{"formula": "C14H10Br2CuN4", "sg": "P21/c", "xc": "r²SCAN+rVV10 shifted to the HSE06 gap", "refractive index at 589 nm (at 19° from a)": 1.81, "refractive index at 589 nm (at 15° from c)": 2.11, "refractive index at 589 nm (along b)": 2.17}